Simulation summary

Calculations on a B–H defect pair (B_Si–H_i) in hafnium silicate (HfSiO4) (space group I4_1/amd) (charge 0, atom: B with 3 O at 1.39 to 1.41 Å, part of the defect) with r2SCAN ΔSCF (remark: such values missed their lab check, which had only other elements) yield a ΔEB(B 1s) relative to B_Si (q = -1) of 0.47 eV, an initial-state contribution to the B 1s core-level shift relative to substitutional B on the Si site in charge state -1 of 0.34 eV and a final-state screening term in ΔEB(B 1s) relative to B_Si(q = -1) of 0.13 eV.